Formula, Symmetry, Case, Method, Remark, Result
zircon-type LuO₄V, I4₁/amd, -, r²SCAN, -, average high-frequency dielectric constant 4.143; polarization-averaged long-wavelength refractive index 2.035; linear birefringence (e-ray index minus o-ray index) 0.179
HfTiSe2Te2, P3m1, "+2% biaxial strain in the (0001) plane, other dimensions held", r2SCAN+rVV10, without LO-TO splitting, top zone-centre optical mode 270 cm^-1
CoNi₃Ta₂, R-3m, -, LDA, -, DOS near EF (about ±0.4 eV) 1.210 states/eV per atom
Cu₂Mg₃Rh, P4/mmm, -, MACE-MPA-0 (machine-learned potential), -, Hill-averaged shear modulus GH 39.30 GPa; Hill-averaged Young's modulus 100.5 GPa; c11 109.8 GPa; c12 59.00 GPa; c13 61.92 GPa; c33 96.87 GPa